scalar-relativistic r²SCAN predicts that an isolated neutral Mn–Kr atom pair (lowest-energy spin-unrestricted solution found) has a twice the total spin projection (2S_z) at 0.6 Å of 1, a twice the total spin projection (2S_z) at 0.7 Å of 1, a twice the total spin projection (2S_z) at 0.8 Å of 1, a twice the total spin projection (2S_z) at 0.9 Å of 1, a twice the total spin projection (2S_z) at 1 Å of 3 and a twice the total spin projection (2S_z) at 1.1 Å of 3.

scalar-relativistic r²SCAN predicts that an isolated neutral Ne–Re atom pair (lowest-energy spin-unrestricted solution found) has a twice the total spin projection (2S_z) at 0.25 Å of 1, a twice the total spin projection (2S_z) at 0.3 Å of 3, a twice the total spin projection (2S_z) at 0.35 Å of 3, a twice the total spin projection (2S_z) at 0.4 Å of 3, a twice the total spin projection (2S_z) at 0.45 Å of 3 and a twice the total spin projection (2S_z) at 0.5 Å of 3.

scalar-relativistic r²SCAN gives an isolated pair of neutral C and Se atoms (lowest electronic state found, spin-unrestricted) a twice the total spin projection (2S_z) at 0.9 Å of 0.00, a twice the total spin projection (2S_z) at 1 Å of 0.00, a twice the total spin projection (2S_z) at 1.1 Å of 0.00, a twice the total spin projection (2S_z) at 1.2 Å of 0.00, a twice the total spin projection (2S_z) at 1.3 Å of 0.00 and a twice the total spin projection (2S_z) at 1.4 Å of 0.00.

scalar-relativistic LDA predicts that an isolated pair of neutral Cr and Te atoms (lowest electronic state found, spin-unrestricted) (remark: unlike r2SCAN's) has a twice the total spin projection (2S_z) at 1.6 Å of 2.

scalar-relativistic ωB97M-V predicts that an isolated pair of neutral As and Ba atoms (lowest electronic state found, spin-unrestricted) (remark: unlike r2SCAN's) has a twice the total spin projection (2S_z) at 0.7 Å of 1.

scalar-relativistic r²SCAN predicts that an isolated neutral K–Pt atom pair (lowest-energy spin-unrestricted solution found) has a twice the total spin projection (2S_z) at 2.2 Å of 1.

scalar-relativistic PBE0 predicts that an isolated neutral Co–Xe atom pair (lowest-energy spin-unrestricted solution found) (remark: unlike r2SCAN's) has a twice the total spin projection (2S_z) at 0.35 Å of 3.

scalar-relativistic r²SCAN predicts that the free, non-ionized niobium atom (lowest unrestricted SCF solution found) has a net number of unpaired spins of 5 and a highest occupied orbital energy of -3.62 eV.

scalar-relativistic LDA predicts that an isolated pair of neutral Zr and Ba atoms (lowest electronic state found, spin-unrestricted) (remark: unlike r2SCAN's) has a twice the total spin projection (2S_z) at 1 Å of 0.00, a twice the total spin projection (2S_z) at 2 Å of 0.00, a twice the total spin projection (2S_z) at 2.2 Å of 0.00 and a twice the total spin projection (2S_z) at 2.4 Å of 0.00.

scalar-relativistic r²SCAN gives an isolated neutral Co–Kr atom pair (lowest-energy spin-unrestricted solution found) a twice the total spin projection (2S_z) at 2.2 Å of 3, a twice the total spin projection (2S_z) at 2.4 Å of 3, a twice the total spin projection (2S_z) at 2.6 Å of 3 and a twice the total spin projection (2S_z) at 2.8 Å of 3.

scalar-relativistic r²SCAN predicts that an isolated neutral K–Au atom pair (lowest-energy spin-unrestricted solution found) has a twice the total spin projection (2S_z) at 1.3 Å of 0.00, a twice the total spin projection (2S_z) at 1.4 Å of 0.00, a twice the total spin projection (2S_z) at 1.5 Å of 0.00, a twice the total spin projection (2S_z) at 1.6 Å of 0.00, a twice the total spin projection (2S_z) at 1.8 Å of 0.00 and a twice the total spin projection (2S_z) at 2 Å of 0.00.

scalar-relativistic r²SCAN predicts that an isolated neutral Cu–Kr atom pair (lowest-energy spin-unrestricted solution found) has a twice the total spin projection (2S_z) at 2 Å of 1, a twice the total spin projection (2S_z) at 2.2 Å of 1, a twice the total spin projection (2S_z) at 2.4 Å of 1 and a twice the total spin projection (2S_z) at 2.6 Å of 1.

scalar-relativistic r²SCAN gives an isolated neutral Kr–Nb atom pair (lowest-energy spin-unrestricted solution found) a twice the total spin projection (2S_z) at 0.3 Å of 3, a twice the total spin projection (2S_z) at 0.35 Å of 1, a twice the total spin projection (2S_z) at 0.4 Å of 1, a twice the total spin projection (2S_z) at 0.45 Å of 1, a twice the total spin projection (2S_z) at 0.5 Å of 3 and a twice the total spin projection (2S_z) at 0.6 Å of 3.

scalar-relativistic r²SCAN predicts that an isolated neutral Co–Cd atom pair (lowest-energy spin-unrestricted solution found) has a twice the total spin projection (2S_z) at 2 Å of 3, a twice the total spin projection (2S_z) at 2.2 Å of 3 and a twice the total spin projection (2S_z) at 2.4 Å of 3.

scalar-relativistic ωB97M-V gives an isolated neutral V–Pb atom pair (lowest-energy spin-unrestricted solution found) (remark: unlike r2SCAN's) a twice the total spin projection (2S_z) at 2.4 Å of 3.

scalar-relativistic Hartree-Fock predicts that an isolated pair of neutral N and Al atoms (lowest electronic state found, spin-unrestricted) (remark: unlike r2SCAN's) has a twice the total spin projection (2S_z) at 0.125 Å of 2.

scalar-relativistic r²SCAN predicts that an isolated system of two neutral yttrium atoms (lowest-energy spin-unrestricted solution found) has a twice the total spin projection (2S_z) at 2.2 Å of 0.00, a twice the total spin projection (2S_z) at 2.4 Å of 4 and a twice the total spin projection (2S_z) at 2.6 Å of 4.

scalar-relativistic Hartree-Fock gives an isolated neutral Be–Zr atom pair (lowest-energy spin-unrestricted solution found) (remark: unlike r2SCAN's) a twice the total spin projection (2S_z) at 0.125 Å of 4, a twice the total spin projection (2S_z) at 0.15 Å of 4, a twice the total spin projection (2S_z) at 0.2 Å of 4, a twice the total spin projection (2S_z) at 0.25 Å of 4 and a twice the total spin projection (2S_z) at 1.6 Å of 6.

scalar-relativistic CCSD(T) gives an isolated neutral S–Mo atom pair (lowest-energy spin-unrestricted solution found) (remark: less sure, as one determinant describes the pair poorly; unlike r2SCAN's) a twice the total spin projection (2S_z) at 1.8 Å of 2.

scalar-relativistic r²SCAN predicts that an isolated neutral Zn–Tl atom pair (lowest-energy spin-unrestricted solution found) has a twice the total spin projection (2S_z) at 0.9 Å of 1, a twice the total spin projection (2S_z) at 1 Å of 1, a twice the total spin projection (2S_z) at 1.1 Å of 3, a twice the total spin projection (2S_z) at 1.2 Å of 3, a twice the total spin projection (2S_z) at 1.3 Å of 3 and a twice the total spin projection (2S_z) at 1.4 Å of 3.

scalar-relativistic CCSD(T) predicts that an isolated neutral Be–Ge atom pair (lowest-energy spin-unrestricted solution found) (remark: unlike r2SCAN's) has a twice the total spin projection (2S_z) at 1.1 Å of 0.00 and a twice the total spin projection (2S_z) at 1.2 Å of 0.00.

scalar-relativistic r²SCAN gives an isolated pair of neutral Mg and Cs atoms (lowest electronic state found, spin-unrestricted) a twice the total spin projection (2S_z) at 0.5 Å of 3, a twice the total spin projection (2S_z) at 0.6 Å of 1, a twice the total spin projection (2S_z) at 0.7 Å of 1, a twice the total spin projection (2S_z) at 0.9 Å of 3, a twice the total spin projection (2S_z) at 1 Å of 1 and a twice the total spin projection (2S_z) at 1.2 Å of 1.

scalar-relativistic r²SCAN predicts that an isolated neutral Ta–W atom pair (lowest-energy spin-unrestricted solution found) has a twice the total spin projection (2S_z) at 0.6 Å of 1, a twice the total spin projection (2S_z) at 0.7 Å of 1, a twice the total spin projection (2S_z) at 0.8 Å of 1, a twice the total spin projection (2S_z) at 0.9 Å of 1, a twice the total spin projection (2S_z) at 1 Å of 1 and a twice the total spin projection (2S_z) at 1.1 Å of 1.

scalar-relativistic CCSD(T) predicts that an isolated pair of neutral Sr and Ta atoms (lowest electronic state found, spin-unrestricted) (remark: unlike r2SCAN's) has a twice the total spin projection (2S_z) at 0.9 Å of 1, a twice the total spin projection (2S_z) at 1.8 Å of 1 and a twice the total spin projection (2S_z) at 2 Å of 1.

scalar-relativistic r²SCAN predicts that an isolated neutral Mg–Cl atom pair (lowest-energy spin-unrestricted solution found) has a twice the total spin projection (2S_z) at 1.5 Å of 1, a twice the total spin projection (2S_z) at 1.6 Å of 1, a twice the total spin projection (2S_z) at 1.8 Å of 1 and a twice the total spin projection (2S_z) at 2 Å of 1.

scalar-relativistic r²SCAN gives an isolated neutral Ca–Ta atom pair (lowest-energy spin-unrestricted solution found) a twice the total spin projection (2S_z) at 0.7 Å of 1, a twice the total spin projection (2S_z) at 0.8 Å of 1, a twice the total spin projection (2S_z) at 0.9 Å of 3, a twice the total spin projection (2S_z) at 1 Å of 1, a twice the total spin projection (2S_z) at 1.1 Å of 3 and a twice the total spin projection (2S_z) at 1.2 Å of 3.

scalar-relativistic PBE0 gives an isolated neutral Zr–In atom pair (lowest-energy spin-unrestricted solution found) (remark: unlike r2SCAN's) a twice the total spin projection (2S_z) at 1.2 Å of 3, a twice the total spin projection (2S_z) at 1.3 Å of 3, a twice the total spin projection (2S_z) at 1.4 Å of 3, a twice the total spin projection (2S_z) at 1.5 Å of 1, a twice the total spin projection (2S_z) at 1.6 Å of 1 and a twice the total spin projection (2S_z) at 2 Å of 1.

scalar-relativistic r²SCAN gives an isolated pair of neutral Rh and Os atoms (lowest electronic state found, spin-unrestricted) a twice the total spin projection (2S_z) at 1.8 Å of 5, a twice the total spin projection (2S_z) at 2 Å of 5 and a twice the total spin projection (2S_z) at 2.2 Å of 5.

scalar-relativistic LDA gives an isolated neutral Cu–Cd atom pair (lowest-energy spin-unrestricted solution found) (remark: unlike r2SCAN's) a twice the total spin projection (2S_z) at 0.5 Å of 1 and a twice the total spin projection (2S_z) at 0.8 Å of 1.

scalar-relativistic r²SCAN predicts that an isolated neutral P–W atom pair (lowest-energy spin-unrestricted solution found) (remark: spin-contaminated, so the true ground state's may differ) has a twice the total spin projection (2S_z) at 1.3 Å of 1.

scalar-relativistic MP2 gives an isolated neutral Ir–Tl atom pair (lowest-energy spin-unrestricted solution found) (remark: less sure, as one determinant describes the pair poorly; unlike r2SCAN's) a twice the total spin projection (2S_z) at 1.8 Å of 0.00 and a twice the total spin projection (2S_z) at 2.2 Å of 0.00.

scalar-relativistic r²SCAN gives an isolated neutral N–Rh atom pair (lowest-energy spin-unrestricted solution found) a twice the total spin projection (2S_z) at 0.15 Å of 2, a twice the total spin projection (2S_z) at 0.2 Å of 2, a twice the total spin projection (2S_z) at 0.25 Å of 2, a twice the total spin projection (2S_z) at 0.3 Å of 2, a twice the total spin projection (2S_z) at 0.35 Å of 2 and a twice the total spin projection (2S_z) at 0.4 Å of 2.